Relaxed structures from a DFT study of Be on Al's site at the As core of the 30° Shockley partial in AlAs (F-43m)

They can include metastable forms and reference structures, such as a clean host or a free molecule. Learned potentials proposed many of the starting structures, and made any amorphous part.

The defect in the dipole's cell (Al287As288Be, charge -1), relaxed in r2SCAN:
576
Lattice="21.4726 -19.6914 0.9582 20.3661 19.6914 -0.876 0 0 16.0645" pbc="T T T"
As 12.512 9.396 -0.376
Al 14.845 10.214 -0.262
Al 28.795 10.312 -0.31
As 17.216 6.127 -0.209
As 24.196 6.14 -0.167
Al 19.537 6.945 -0.171
Al 26.501 6.981 -0.214
As 19.517 9.404 -0.189
As 26.491 9.427 -0.227
Al 21.839 10.225 -0.179
As 14.872 12.687 -0.242
Al 17.209 13.498 -0.164
Al 24.173 13.501 -0.172
As 21.952 2.856 -0.087
Al 24.251 3.687 -0.1
As 21.847 12.682 -0.147
As 17.261 15.963 -0.083
As 24.19 15.958 -0.095
Al 19.599 16.797 -0.052
Al 15.205 0.374 0.012
Al 22.092 0.4 0.037
Al 26.889 -2.882 0.249
Al 12.955 -2.966 0.261
As 29.337 -6.971 0.392
As 31.69 -3.625 0.404
Be 10.76 -6.293 0.469
Al 31.666 -6.121 0.486
As 10.781 -4.058 0.464
As 8.558 -6.961 0.595
Al 6.145 -2.9 0.729
Al 34.045 -2.83 0.811
As 6.183 -0.434 0.936
As 41.207 -0.427 1.048
Al 3.939 0.419 0.977
Al 38.928 0.416 1.099
As 34.179 -0.369 1.163
As 4.237 2.872 1.212
Al 6.62 3.629 1.299
As 6.66 6.109 1.384
Al 34.54 3.775 1.476
As 34.585 6.212 1.517
Al 9.005 6.9 1.549
As 32.233 3.029 1.648
Al 11.345 10.238 1.609
As 11.442 2.785 1.655
As 13.707 6.118 1.703
Al 29.947 7.043 1.673
As 29.947 9.467 1.676
As 9.613 -0.668 1.77
Al 13.758 3.647 1.775
As 20.714 6.133 1.845
As 27.663 6.154 1.786
Al 16.034 6.938 1.784
Al 23.027 6.956 1.84
As 16.022 9.404 1.758
As 23.003 9.41 1.825
Al 18.351 10.22 1.816
Al 25.32 10.237 1.784
As 18.366 12.683 1.845
As 25.335 12.684 1.813
As 18.467 2.857 1.888
As 25.416 2.859 1.915
Al 20.775 3.676 1.909
Al 27.705 3.705 1.863
Al 20.695 13.503 1.867
As 20.733 15.963 1.946
Al 23.061 16.797 1.929
As 30.075 -0.438 1.98
Al 11.805 0.349 2
Al 18.629 0.401 2.038
As 16.348 -0.429 2.054
As 23.251 -0.427 2.066
Al 25.541 0.406 2.052
As 18.743 -16.817 2.193
Al 21.069 -15.985 2.163
As 21.138 -13.526 2.242
As 21.08 -3.697 2.188
Al 16.436 -2.887 2.19
Al 23.389 -2.883 2.196
Al 16.531 -12.674 2.305
Al 23.468 -12.711 2.257
As 16.53 -10.228 2.333
As 23.488 -10.249 2.283
Al 18.843 -9.418 2.285
Al 25.819 -9.448 2.334
As 11.831 -6.991 2.34
As 18.82 -6.965 2.27
As 25.808 -6.983 2.303
Al 14.13 -6.186 2.321
Al 21.132 -6.154 2.254
As 14.157 -3.729 2.266
As 28.091 -3.705 2.288
Al 30.407 -2.853 2.332
Al 32.203 0.678 2.302
Al 11.9 -9.4 2.44
Al 28.134 -6.169 2.375
Al 9.629 -3.077 2.371
As 30.496 -10.301 2.468
As 32.84 -6.965 2.521
Al 7.304 -6.206 2.572
Al 35.182 -6.175 2.716
As 7.281 -3.757 2.691
As 35.238 -3.704 2.794
Al 37.596 -2.893 2.895
Al 7.57 0.306 2.899
As 2.776 -0.429 2.951
Al 0.513 0.418 3.001
As 37.798 -0.434 3.095
Al 35.511 0.387 3.165
As 7.837 2.77 3.293
As 35.662 2.86 3.428
Al 33.428 7.047 3.54
Al 10.203 3.555 3.61
As 10.185 6.054 3.583
As 12.516 9.402 3.639
Al 31.138 3.851 3.691
As 31.106 6.274 3.671
Al 12.51 6.917 3.689
Al 28.788 10.27 3.697
As 14.963 2.85 3.821
As 17.22 6.134 3.808
As 24.194 6.138 3.85
Al 19.54 6.949 3.845
Al 26.499 6.977 3.796
As 19.521 9.409 3.827
As 26.478 9.423 3.786
Al 14.849 10.217 3.755
Al 21.844 10.23 3.835
As 14.874 12.688 3.774
Al 24.184 13.512 3.83
As 21.949 2.856 3.932
As 28.892 2.868 3.85
Al 17.277 3.672 3.876
Al 24.249 3.684 3.914
As 21.856 12.688 3.864
Al 17.211 13.5 3.857
As 17.266 15.964 3.942
As 24.208 15.967 3.907
Al 15.153 0.392 4.031
Al 28.995 0.397 4.024
Al 19.606 16.798 3.972
As 12.881 -0.445 4.081
As 19.785 -0.419 4.071
As 26.704 -0.425 4.08
Al 22.082 0.401 4.061
As 22.213 -16.813 4.159
Al 17.603 -15.984 4.217
Al 24.558 -15.992 4.179
As 17.599 -3.692 4.214
As 24.577 -3.703 4.223
Al 19.9 -2.876 4.184
As 17.671 -13.526 4.293
As 24.627 -13.529 4.263
Al 19.99 -12.703 4.26
Al 26.973 -12.741 4.337
As 20.004 -10.245 4.288
Al 15.366 -9.403 4.35
Al 22.324 -9.431 4.289
As 15.332 -6.959 4.331
As 22.308 -6.972 4.269
Al 24.629 -6.164 4.297
Al 17.64 -6.147 4.273
Al 12.976 -2.905 4.253
Al 26.891 -2.878 4.262
As 26.998 -10.265 4.351
As 13.055 -10.21 4.443
As 29.344 -6.966 4.403
Al 10.758 -6.22 4.404
As 10.715 -3.784 4.442
As 31.703 -3.602 4.394
Al 29.333 -9.452 4.453
Al 31.671 -6.103 4.493
As 8.421 -6.987 4.601
Al 6.166 -2.882 4.724
Al 34.084 -2.869 4.805
As 6.238 -0.42 4.862
Al 3.976 0.412 4.943
Al 32.287 0.678 4.902
As 41.225 -0.428 5.092
Al 38.944 0.413 5.133
As 34.421 -0.45 5.204
As 4.252 2.868 5.214
Al 6.638 3.617 5.292
As 6.667 6.102 5.385
Al 34.575 3.785 5.453
As 34.598 6.222 5.517
Al 9.009 6.902 5.56
Al 11.346 10.24 5.623
As 9.459 -0.558 5.737
As 11.437 2.798 5.682
As 32.292 3.007 5.662
As 13.708 6.124 5.722
Al 29.95 7.049 5.692
As 29.942 9.482 5.705
Al 13.748 3.653 5.797
Al 27.712 3.707 5.835
As 27.665 6.16 5.798
Al 16.035 6.942 5.802
As 16.026 9.409 5.776
As 23.002 9.411 5.841
Al 18.355 10.223 5.832
Al 25.318 10.239 5.802
As 25.317 12.687 5.833
As 18.46 2.859 5.908
As 25.422 2.862 5.927
Al 20.77 3.676 5.926
As 20.712 6.134 5.862
Al 23.025 6.957 5.855
As 18.376 12.686 5.862
Al 20.707 13.509 5.882
Al 23.09 16.804 5.942
As 30.305 -0.36 6.029
As 20.756 15.969 5.963
As 16.294 -0.416 6.081
As 23.257 -0.425 6.086
Al 11.638 0.343 6.053
Al 18.593 0.402 6.058
Al 25.549 0.408 6.067
As 18.749 -16.817 6.205
Al 21.075 -15.987 6.178
As 21.081 -3.694 6.204
Al 16.414 -2.872 6.211
Al 23.392 -2.881 6.211
As 21.144 -13.526 6.258
Al 16.542 -12.668 6.313
Al 23.473 -12.709 6.273
As 16.536 -10.223 6.344
As 23.496 -10.246 6.299
Al 18.849 -9.413 6.299
Al 25.826 -9.439 6.345
As 18.82 -6.96 6.281
As 25.822 -6.97 6.316
Al 21.134 -6.151 6.268
Al 14.168 -6.145 6.347
As 14.12 -3.692 6.292
As 28.126 -3.679 6.294
Al 30.446 -2.809 6.327
Al 28.151 -6.151 6.385
Al 9.553 -2.865 6.426
As 30.498 -10.299 6.482
Al 11.893 -9.393 6.466
As 11.86 -6.952 6.475
As 32.839 -6.961 6.531
Al 7.268 -6.179 6.626
Al 35.186 -6.188 6.738
As 7.269 -3.743 6.703
As 35.242 -3.72 6.819
Al 37.597 -2.896 6.918
Al 7.55 0.36 6.871
As 2.858 -0.422 6.968
Al 0.573 0.412 7.026
As 37.809 -0.434 7.142
Al 35.552 0.453 7.179
As 7.811 2.811 7.319
As 35.685 2.901 7.435
Al 33.437 7.037 7.538
Al 10.184 3.571 7.621
Al 31.116 3.804 7.649
As 10.181 6.067 7.602
As 31.122 6.235 7.677
Al 12.509 6.92 7.707
As 12.516 9.405 7.655
Al 28.785 10.28 7.727
As 14.949 2.851 7.842
As 17.215 6.132 7.827
Al 26.498 6.979 7.808
As 19.521 9.41 7.845
As 26.478 9.428 7.804
Al 14.851 10.215 7.775
As 14.88 12.686 7.796
As 21.949 2.857 7.946
As 28.867 2.896 7.86
Al 17.266 3.669 7.896
Al 24.25 3.688 7.922
As 24.193 6.142 7.865
Al 19.536 6.949 7.862
Al 21.843 10.232 7.853
As 21.857 12.691 7.885
Al 17.218 13.499 7.873
Al 24.182 13.518 7.859
As 24.221 15.975 7.934
Al 29.047 0.454 7.976
As 17.275 15.964 7.959
Al 19.619 16.796 7.987
As 12.784 -0.426 8.132
As 19.781 -0.419 8.075
As 26.765 -0.419 8.08
Al 15.083 0.393 8.069
Al 22.078 0.402 8.071
As 22.227 -16.815 8.173
Al 17.635 -15.971 8.233
Al 24.572 -15.999 8.186
As 17.593 -3.691 8.223
As 24.593 -3.695 8.235
Al 19.896 -2.875 8.196
As 17.68 -13.516 8.307
As 24.634 -13.533 8.276
Al 20 -12.697 8.275
Al 26.977 -12.738 8.339
As 20.01 -10.239 8.303
Al 22.331 -9.427 8.303
As 15.34 -6.959 8.35
As 22.314 -6.966 8.282
Al 24.637 -6.158 8.309
Al 17.648 -6.145 8.289
Al 12.936 -2.876 8.298
Al 26.913 -2.877 8.266
As 26.999 -10.262 8.361
Al 15.371 -9.405 8.359
As 29.342 -6.967 8.417
As 31.689 -3.617 8.407
As 13.057 -10.216 8.453
Al 29.333 -9.453 8.467
Al 10.701 -6.106 8.502
Al 31.67 -6.119 8.509
As 10.633 -3.649 8.507
As 8.405 -6.973 8.634
Al 6.185 -2.886 8.752
Al 34.052 -2.905 8.811
As 6.359 -0.426 8.892
Al 4.068 0.406 8.976
As 34.321 -0.432 9.135
As 41.249 -0.43 9.106
Al 38.969 0.417 9.155
As 4.255 2.87 9.232
Al 6.618 3.664 9.305
As 6.661 6.136 9.401
Al 34.606 3.795 9.465
As 34.593 6.225 9.53
Al 32.258 0.673 9.556
Al 9.009 6.91 9.58
Al 11.348 10.239 9.642
As 11.405 2.783 9.697
As 32.28 3.048 9.675
As 13.699 6.112 9.741
Al 29.956 7.031 9.698
As 29.945 9.466 9.717
Al 13.728 3.636 9.818
As 27.664 6.165 9.813
Al 16.027 6.935 9.821
As 16.023 9.403 9.795
Al 25.318 10.24 9.824
As 18.458 2.856 9.922
As 25.416 2.861 9.938
Al 20.767 3.676 9.939
Al 27.695 3.718 9.859
As 20.71 6.134 9.877
Al 23.023 6.958 9.87
As 23.001 9.412 9.858
Al 18.352 10.22 9.85
As 18.375 12.685 9.882
As 25.319 12.69 9.857
Al 20.707 13.507 9.904
As 20.757 15.968 9.984
Al 23.091 16.806 9.966
As 16.299 -0.423 10.077
As 23.275 -0.424 10.085
As 30.196 -0.411 10.083
Al 18.593 0.399 10.06
Al 25.571 0.409 10.065
As 18.762 -16.814 10.226
Al 21.089 -15.987 10.195
As 21.086 -3.694 10.212
Al 16.409 -2.879 10.222
Al 23.398 -2.881 10.221
Al 11.594 0.338 10.165
As 21.149 -13.526 10.274
Al 16.546 -12.67 10.326
Al 23.478 -12.711 10.286
As 23.497 -10.247 10.314
Al 18.85 -9.414 10.313
As 18.822 -6.961 10.297
As 25.82 -6.973 10.332
Al 21.137 -6.151 10.282
As 14.115 -3.703 10.301
As 28.118 -3.687 10.315
As 16.536 -10.225 10.356
Al 25.828 -9.443 10.36
Al 14.168 -6.153 10.367
Al 28.148 -6.162 10.403
Al 30.451 -2.878 10.368
As 30.497 -10.292 10.5
Al 11.893 -9.399 10.474
As 11.858 -6.958 10.495
As 32.839 -6.962 10.55
Al 9.57 -2.857 10.636
Al 7.27 -6.173 10.675
As 7.275 -3.733 10.745
Al 35.183 -6.181 10.752
As 35.23 -3.704 10.833
Al 37.592 -2.898 10.928
As 2.875 -0.419 10.975
Al 0.582 0.411 11.039
Al 7.494 0.39 10.96
As 37.758 -0.43 11.131
Al 35.498 0.466 11.183
As 9.651 -0.532 11.272
As 7.771 2.846 11.328
As 35.674 2.905 11.457
Al 10.157 3.556 11.637
As 10.175 6.058 11.621
Al 33.438 7.036 11.56
Al 31.085 3.811 11.708
As 31.12 6.235 11.696
Al 12.502 6.912 11.725
As 12.513 9.399 11.673
Al 28.787 10.265 11.748
As 17.214 6.128 11.843
Al 26.494 6.979 11.827
As 26.476 9.423 11.822
Al 14.846 10.217 11.791
As 14.871 12.693 11.814
As 14.953 2.835 11.856
As 28.845 2.897 11.882
Al 17.266 3.667 11.912
Al 24.243 3.687 11.937
As 24.191 6.139 11.878
Al 19.536 6.946 11.879
As 19.519 9.406 11.861
Al 21.842 10.229 11.871
As 21.858 12.686 11.904
Al 17.21 13.501 11.888
Al 24.185 13.511 11.887
As 21.946 2.854 11.957
As 17.262 15.968 11.974
As 24.21 15.969 11.959
Al 19.606 16.799 12
As 19.791 -0.423 12.072
As 26.732 -0.427 12.103
Al 15.164 0.378 12.103
Al 22.084 0.399 12.069
Al 28.996 0.462 12.062
As 22.228 -16.817 12.195
Al 17.635 -15.971 12.249
Al 24.57 -16 12.206
As 17.599 -3.699 12.229
Al 19.9 -2.879 12.205
As 12.895 -0.454 12.169
As 17.675 -13.517 12.323
As 24.632 -13.534 12.294
Al 19.998 -12.699 12.289
As 20.007 -10.242 12.318
Al 22.329 -9.43 12.318
As 22.312 -6.969 12.298
Al 17.64 -6.153 12.304
Al 24.635 -6.164 12.327
As 24.587 -3.7 12.251
Al 12.973 -2.907 12.34
Al 26.905 -2.886 12.293
Al 26.972 -12.732 12.363
As 26.996 -10.259 12.382
Al 15.367 -9.412 12.373
As 15.333 -6.969 12.37
As 29.338 -6.968 12.439
As 31.686 -3.629 12.446
As 13.053 -10.222 12.465
Al 29.331 -9.454 12.486
Al 31.668 -6.13 12.533
Al 10.757 -6.223 12.6
As 10.707 -3.79 12.581
As 8.417 -6.993 12.659
Al 6.169 -2.887 12.784
Al 34.047 -2.898 12.84
As 6.279 -0.421 12.947
Al 4.009 0.411 13.024
As 41.211 -0.424 13.102
As 34.289 -0.42 13.16
Al 38.92 0.418 13.165
As 4.241 2.872 13.26
Al 6.605 3.664 13.331
As 6.655 6.135 13.427
Al 34.594 3.79 13.503
As 34.589 6.219 13.551
Al 9.005 6.907 13.596
Al 32.24 0.675 13.701
As 11.387 2.742 13.707
As 32.265 3.051 13.712
Al 29.948 7.036 13.723
As 29.949 9.461 13.735
Al 11.346 10.237 13.659
Al 13.722 3.609 13.829
As 13.691 6.09 13.755
As 27.657 6.165 13.83
Al 16.02 6.924 13.835
As 16.017 9.394 13.808
Al 25.316 10.231 13.845
As 18.469 2.855 13.935
Al 27.678 3.722 13.894
As 20.713 6.132 13.893
Al 23.025 6.954 13.889
As 23 9.406 13.875
Al 18.347 10.214 13.864
As 18.368 12.679 13.893
As 25.326 12.676 13.879
Al 20.698 13.502 13.916
As 25.401 2.86 13.953
Al 20.776 3.676 13.956
As 20.741 15.963 13.994
Al 23.07 16.8 13.981
As 16.376 -0.438 14.095
As 23.244 -0.43 14.096
As 30.166 -0.422 14.11
Al 11.599 0.291 14.146
Al 18.647 0.4 14.079
Al 25.529 0.407 14.083
As 18.746 -16.816 14.246
Al 21.078 -15.988 14.212
As 21.08 -3.698 14.227
Al 16.437 -2.895 14.241
Al 23.39 -2.885 14.238
As 21.141 -13.528 14.291
Al 16.54 -12.672 14.347
Al 23.472 -12.713 14.303
As 23.492 -10.249 14.331
Al 18.844 -9.418 14.329
As 18.82 -6.965 14.311
Al 21.133 -6.154 14.297
As 14.158 -3.741 14.321
As 28.108 -3.691 14.339
As 16.53 -10.228 14.373
Al 25.823 -9.446 14.382
As 25.815 -6.977 14.352
Al 14.131 -6.195 14.393
Al 28.143 -6.165 14.426
Al 30.44 -2.885 14.407
As 30.495 -10.296 14.518
Al 11.902 -9.405 14.501
As 11.841 -6.998 14.626
As 32.837 -6.966 14.572
Al 7.295 -6.22 14.726
Al 9.593 -3.076 14.683
Al 35.176 -6.169 14.772
As 7.249 -3.775 14.761
As 35.216 -3.69 14.864
Al 37.578 -2.891 14.946
As 2.814 -0.424 14.997
Al 0.539 0.415 15.045
Al 7.361 0.381 15.028
As 37.719 -0.422 15.15
As 9.543 -0.66 15.259
Al 35.44 0.456 15.273
As 7.778 2.821 15.346
As 35.655 2.903 15.495
As 10.174 6.051 15.635
Al 33.433 7.019 15.591
Al 10.172 3.552 15.654
As 31.108 6.237 15.712
Al 12.503 6.909 15.737
Al 31.076 3.813 15.756
As 14.963 2.831 15.866
As 28.832 2.89 15.893
Al 17.275 3.665 15.922
As 12.959 -0.496 16.097
As 19.802 -0.423 16.109
As 26.681 -0.429 16.104
Al 28.944 0.448 16.071
As 22.216 -16.815 16.211
Al 24.558 -15.994 16.229
Al 19.909 -2.88 16.228
Al 17.613 -15.974 16.271
As 17.667 -13.518 16.343
As 24.626 -13.531 16.313
Al 19.989 -12.7 16.307
As 20.001 -10.243 16.335
Al 22.322 -9.432 16.336
As 22.305 -6.972 16.315
Al 17.647 -6.157 16.322
Al 24.627 -6.166 16.345
As 17.612 -3.703 16.256
As 24.574 -3.704 16.268
Al 26.97 -12.74 16.391
As 26.995 -10.266 16.403
Al 15.364 -9.417 16.396
As 15.347 -6.975 16.384
As 13.06 -10.247 16.487
Al 29.329 -9.456 16.504
